Calculated properties

adsorbed SiI2N(CH3)2 on the Si termination of C49-TiSi2(021) (indexed with a < c < b)
functional: rev-vdW-DF2
remark: some starts fell apart, so it may be short-lived
shortest N-Si distance (adsorbate N, surface Si): 2.00 Å
shortest Si-Ti distance (adsorbate Si, surface Ti): 2.46 Å
shortest adsorbate-surface Si-Si bond length: 2.72 Å
shortest I-Si distance (adsorbate I, surface Si): 2.69 Å
shortest I-Ti distance (adsorbate I, surface Ti): 2.95 Å
largest C-N bond length inside the adsorbate: 1.49 Å

monoclinic zirconia, potassium interstitial migration, path: the lowest for long-range travel along one line, charge +1
functional: hybrid DFT (HSE06)
remark: a rival form or path lies close; not checked against measurements
minimum eigenvalue of ΔPij = Pij(saddle) − ⟨Pij(ground state)⟩, averaged over orientations, P being the elastic dipole tensor (positive for expansion): -1.1 eV
middle eigenvalue of ΔP = P_saddle − ⟨P_ground state⟩, with ⟨ ⟩ the average over orientations (positive for lattice expansion): 15.4 eV
ΔP_max, largest principal elastic dipole of the transition state after subtracting the orientation-averaged ground-state dipole (positive for dilatation of the crystal): 16.7 eV

reaction Ru(cod)(CO)2* → Ru(CO)2* + cod* on Ru(0001), cod: 1,5-cyclooctadiene
functional: optB88-vdW//rev-vdW-DF2
remark: this method puts whole depositions too far uphill
reaction energy for separately adsorbed reactants and products: 0.28 eV

hydroxylated MgO(111) at a bridging OH density of 13.1 nm⁻², reaction O-H* + O-Mg(C5H5)* → (O)2Mg* + CpH (later ligand exchange; following O-H* + MgCp2 → O-Mg(C5H5)* + CpH; the grafted Mg is bonded to one O and two OH of the surface), in-plane supercell area 0.91 nm²
functional: rev-vdW-DF2//r2SCAN+rVV10
remark: not checked against measurements
ΔE_rxn (separated products): 2.37 eV

CCHCHCHCO* dissociation into CHCHCHC* and CO* on Rh(111)
functional: RPBE//rev-vdW-DF2
remark: not checked against measurements
reaction energy for separately adsorbed reactants and products: -0.77 eV

Al(CH3)2Cl adsorbed on Mo(110)
functional: detailed balance with unit sticking on rev-vdW-DF2
remark: this method missed its lab check on binding energies; some starts fell apart, so it may be short-lived
log10 k_des(200 °C) in s⁻¹: -2.8
log10 k_des(300 °C) in s⁻¹: 0.9
log10 k_des(400 °C) in s⁻¹: 3.4

amorphous HfO2 on an amorphous In3GaZn2O8 substrate, Ga atom (bonded to 4 O at 1.81 to 1.87 Å; 1.0 Å into the amorphous In3GaZn2O8 from the interface) in a stack
functional: HSE06 ΔSCF
remark: atoms' shifts narrowly missed their lab check; one small model of the interface
Ga 2p XPS peak shift towards higher binding energy from the average position inside the amorphous In3GaZn2O8: -0.04 eV

[1-10] symmetric tilt grain boundary Σ67(337) in FCC Ag
functional: DFT (PBEsol)
remark: the same calculation in r2SCAN missed its lab check; a lower structure may exist; may depend on the cell's size
grain boundary energy per unit area: 0.457 J/m2

β-Si3N4(0001) with 6.0 NH2 and 6.0 NH per nm², reaction N-H* + SiH3(NSi2H6) → N-SiH3* + disilazane (first ligand exchange), 1.50 nm² cell
functional: transition-state theory on ωB97M-V//r2SCAN+rVV10
remark: r2SCAN+rVV10 missed its lab check on barriers; a higher saddle may lie on the way; a lower path may exist
log10 of the rate constant in s⁻¹ from the adsorbed state at 300 °C: 1.9
log10 of the rate constant in s⁻¹ from the adsorbed state at 400 °C: 3.2

the transition state of the gas-phase reaction MoOF4 + HOSiH2OSiH2OH → MoO(OSiH2OSiH2OH)F3 + HF, singlet path; path: proton relay through the neighboring OH; second reactant: a molecular model of a pair of neighbouring silanols; surface modeled: silica
functional: ωB97X-D3(BJ)
magnitude of the imaginary vibrational frequency: 666 cm^-1
total Hirshfeld charge of the reactant 1 fragment: -0.15 e

amorphous SiO2 with 4.1 OH/nm², reaction O-H* + MoO2Cl2 → O-MoO2Cl* + HCl at a full inhibitor layer of HCOOH (bound by HCOOH + OH* → CHO2* + H2O; 4.1 per nm²), less one molecule per cell,, in-plane cell area 1.45 nm², pressure of the gas 10 Pa
functional: transition-state theory on rev-vdW-DF2//r2SCAN+rVV10
remark: not checked against measurements; one patch of a glass that a learned potential made; the slab has a lower form; with estimated vibrations
log₁₀ of the net reaction rate per surface site (s⁻¹) at 250 °C, side reactions ignored: -4.9
log₁₀ of the net reaction rate per surface site (s⁻¹) at 400 °C, side reactions ignored: -4.0
log₁₀ of the net reaction rate per surface site (s⁻¹) at 550 °C, side reactions ignored: -3.4

Nb2N (diniobium nitride) (space group P-31m), molybdenum interstitial migration
functional: DFT (r2SCAN)
QTAIM charge of Mo in the ground-state configuration: -0.96 e
Mo magnetic moment in the lowest-energy configuration: 0.0 μB
relaxation volume in the lowest-energy state: 19.9 Å^3
shortest Mo–Nb interatomic distance in the most stable configuration: 2.21 Å

low-density non-crystalline InGaZnO4 (mass density 5.24 g/cm³), 24 Zn atoms, non-defective cell, melt-quench realization 1
functional: LAK on r2SCAN geometries
remark: such values missed their lab check; a learned potential made the glass
average magnitude of the ⁶⁷Zn quadrupole coupling constant C_Q over all Zn atoms: 26.6 MHz
average magnitude of C_Q(⁶⁷Zn) for the 3 Zn atoms bonded to 3 O: 50.5 MHz
average magnitude of C_Q(⁶⁷Zn) for the 19 Zn atoms bonded to 4 O: 23.5 MHz

isolated Ag adatom on free-standing 1H-phase monolayer MoS2 with one S vacancy in the top surface, strained biaxially by +2% (tensile)
functional: HSE06+rVV10 on r2SCAN+rVV10 geometries
remark: the same calculation in r2SCAN+rVV10 missed its lab check
maximum binding energy over all sites, relative to the free atom (positive = bound): 2.92 eV
saddle-point energy for permeation relative to the free atom: 1.74 eV
lowest-energy-site energy with respect to an adatom on the pristine monolayer: -2.06 eV
energy at the through-sheet saddle point with respect to an adatom on the defect-free sheet: 2.60 eV

OsSi (space group Pm-3m)
functional: DFT (PBEsol)
remark: not checked against measurements
electron-phonon coupling constant λ: 0.175
λtr: 0.159
logarithmic average phonon frequency ω_log: 16.3 meV

W(110) with a (2×1) overlayer of 0.5 ML O in threefold hollow sites, tetrakis(dimethylamido)hafnium adsorbed, in-plane cell area 1.13 nm²
functional: rev-vdW-DF2//r2SCAN+rVV10
remark: not checked against measurements; the adsorbed molecule has a nearly broken bond
adsorption energy for molecular (undissociated) adsorption, negative if favorable: -2.46 eV

OH-covered m-HfO2(-111) with 2.3 nm⁻² on-top and 2.3 nm⁻² bridge-bonded OH, after one-for-one Cl-for-OH exchange of 0.8 OH nm⁻², 1.31 nm² slab cell
functional: r2SCAN+rVV10
back-bond scission count per cell: 0.0

polar orthorhombic (Pca21) Hf0.5Zr0.5O2 with Mg on 3.12% of the cation sites and compensating vacancies on 1.56% of the O sites, stress-free, one quasi-random Zr16Hf15MgO63 cell, uniform polarization reversal with the polar and spacer layers swapping roles
functional: DFT (r2SCAN)
remark: not checked against measurements; another path to the same state is lower
ΔEsw (switching barrier): 76.6 meV per formula unit

OH-covered Al-terminated RuAl(100), slab cell with a surface area of 1.07 nm²
functional: rev-vdW-DF2
Φ(θ = 0.9 nm⁻²): 3.35 eV
mean Bader charge per adsorbate at 0.9 per nm²: -0.94 e
Φ(θ = 3.7 nm⁻²): 3.40 eV
mean Bader charge per adsorbate at 3.7 per nm²: -0.91 e
Φ(θ = 5.6 nm⁻²): 3.46 eV
mean Bader charge per adsorbate at 5.6 per nm²: -0.91 e

aqueous cleavage of the Zn-O bond of Zn(OH)(H2O)2-OGa(OH)2(H2O) (a cluster model of an oxide of In, Ga, Zn or Sn, such as IGZO or ITO) by F⁻, 3 extra explicit H2O, [etchant] = 1 M, incoming ligand coordinates to the metal first
functional: ωB97M-V/SMD//B3LYP-D4
remark: this method missed its lab check; includes the metal's uptake of water; the metal may hold too few waters; forms with a further bridge, which can be much lower, were left out
ΔE_elec of the reactant complex vs. separated reactants: -74.6 kJ/mol
electronic energy change from the separated reactants to the first transition state (forming the Zn-F bond): -62.4 kJ/mol
reaction intermediate electronic energy (bond not yet cleaved, incoming non-water group coordinated to the metal, zero at infinitely separated reactants): -86.0 kJ/mol
ΔE(TS2, Zn–O cleavage) relative to separated reactants: -57.9 kJ/mol
Eel(product complex) − Eel(separated reactants): -69.2 kJ/mol

an O vacancy holding two H in amorphous Ga-Zn oxide (Ga:Zn = 1:2), mean over sites
functional: hybrid DFT (HSE06)
remark: a learned potential made the glass; not checked against measurements
reaction energy of H2 gas with the vacancy to fill it, per H atom, charge 0 empty and 0 filled, Fermi level at the conduction band edge (CBM), negative if favorable: 0.01 eV
reaction energy of H2 gas with the vacancy to fill it, per H atom, charge +2 empty and 0 filled, Fermi level at the conduction band edge (CBM), negative if favorable: -0.44 eV

4-atom Zn cluster on H-passivated Si(111) with one H per surface Si atom, best structure from the search, no reaction with the substrate
functional: r2SCAN+rVV10
remark: this method missed its lab check
per-atom dissociation energy of the supported cluster into isolated adatoms: 0.34 eV
detachment energy of one atom to an isolated adatom: 0.67 eV
energy per metal atom referenced to the bulk phase of the metal: 1.25 eV
cohesive energy per atom of the adsorbed cluster, including its bonding to the surface, vs. free atoms (positive = bound): 0.44 eV
energy to split into supported clusters of 2 and 2 atoms: 1.04 eV

Si monovacancy near the interface between Si3N4 and Si(001), 9.3 Å into Si from interface 2, 4-fold Si-coordinated site
functional: DFT (r2SCAN)
remark: one site in one model; one charge is only metastable; a nearby site is lower; a lower state of another sort isn't counted; the same calculation in HSE06 missed its lab check
thermodynamic transition level ε(+2/+1) relative to the Si valence band maximum: -0.15 eV

the gas-phase dissociation GeH2Ph → GeHPh + H
functional: B2GP-PLYP-D3(BJ)//ωB97X-D3(BJ)
remark: not checked against measurements
bond dissociation energy D_0: 2.21 eV

reaction 23 Mo(s) + Mo(CH2CHCH2)4(g) → 12 Mo2C(s) + 10 H2(g)
functional: optB88-vdW//rev-vdW-DF2
remark: this method missed its lab check, putting depositions too far uphill
reaction energy without zero-point or thermal corrections: -7.06 eV
free energy change of the reaction at 200 °C, 1 bar of each gas: -14.62 eV
free energy change of the reaction at 300 °C, 1 bar of each gas: -15.69 eV
free energy change of the reaction at 400 °C, 1 bar of each gas: -16.80 eV

intermediate in the aqueous cleavage of the Si-O bond of Si(CH3)(OH)2-OSiH3 (a cluster model of a low-k organosilicate) by water, 3 further explicit waters, in pure water, associative path; at this point: adduct
functional: B3LYP-D4/C-PCM
Si–O distance to the leaving group: 1.783 Å

superlattice of alternating rutile TiO2 and GeO2 layers in the (110) orientation, 1 and 1 cation planes in turn, stress-free, space group Pmmm, the ideal rutile cell's axes a ≤ b, single domain at 0 K and fixed strain
functional: r2SCAN+rVV10 with PBEsol's Born charges and ε∞
remark: this method missed its lab check; functionals disagree on whether it's polar; undoped rutile TiO2 comes out much too soft
average static permittivity ⟨εs⟩: 127
out-of-plane εs: 27.4
static relative permittivity along the a axis: 38.7
static εr along b: 38.7
static k value in the c direction: 304

organosilicate glass (SiCOH) with CH3/Si = 1/3 (Si30C10O55H30 model), reaction Si-O + HF → Si-F + H-O of one molecule with one Si-O bond, one site chosen for a low-lying TS, d(Si–O) = 1.63 Å, ∠Si–O–Si = 127°, 4 O on the attacked Si, 2 Si on the leaving O
functional: rev-vdW-DF2 on r2SCAN+rVV10 geometries
remark: not checked against measurements; the glass is a bond-switching model
pre-reactive complex energy relative to the separated reactants (free molecule and empty glass): -0.52 eV

the aqueous conversion of [Cu(C5HF6O2)(H2O)2] (distorted tetrahedral, singlet, ligand bound by 2 carbonyl O) to [Cu(C5HF6O2)(H2O)3] (seesaw, singlet, ligand bound by 1 carbonyl O), balanced by liquid water; ligand, in any protonation state: hexafluoroacetylacetonate
functional: LC-ωPBE-D3(BJ)/SMD//B3LYP-D4 with no outer waters
remark: not checked against measurements
standard Gibbs free energy change at 25 °C: 26.2 kJ/mol

wurtzite GaN with substitutional Zn on 12.5% of cations, charge-compensated by N vacancies on 4.17% of the N sublattice, zero stress, one Ga42Zn6N46 special quasirandom structure (SQS), single-domain
functional: DFT (r2SCAN)
remark: not checked against measurements
piezoelectric constant e33: 0.74 C/m2
piezoelectric constant e31: -0.42 C/m2
piezoelectric constant e15: -0.28 C/m2
e31,f: -0.61 C/m2

fluorosilicate glass (SiOF) with 7 atomic percent fluorine (model composition Si36F8O68), reaction Si-F + HCl → Si-Cl + HF of one molecule with one Si-F bond, at one 1.58 Å bond selected for a low transition-state energy, attacked Si coordinated by F (1.58 Å) and three O (1.61, 1.61 and 1.61 Å), leaving F by 1 Si
functional: r2SCAN on r2SCAN+rVV10 geometries
remark: barely checked against measurements; the glass is a bond-switching model; probably about 0.2 eV too low, to judge by coupled cluster on molecules
saddle-point energy (isolated molecule + pristine glass taken as zero): 1.66 eV
reaction barrier measured from the molecule's most stable state beside the bond: 1.83 eV

amorphous In-Zn oxide (In:Zn = 1:5), Zn atom (bonded to 5 O at 1.98 to 2.21 Å), defect-free, quenched sample 1
functional: HSE06 on r2SCAN geometries
remark: such values missed their lab check; a learned potential made the glass; the sign means little, as η is near 1
C_Q (e²qQ/h) of ⁶⁷Zn: -21.0 MHz